Calculated properties

Within PBEsol+DMFT, ordered FeAl1.5Ga0.5 (C2) is found to have a computed bandgap of 0.00 eV.
Sn2As2Se5 (P-3m1) (applied [1-100]–[0001] shear of +1.5%) was studied in HSE03, where its computed bandgap equals 0.26 eV.
SrCd6ZnAg3 (Amm2) (at 2 GPa) was studied in r2SCAN+D3(BJ)-ATM, where its computed bandgap equals 0.00 eV.
Ca3CrO6 (R3) was studied in HSE06, where its computed bandgap equals 2.18 eV.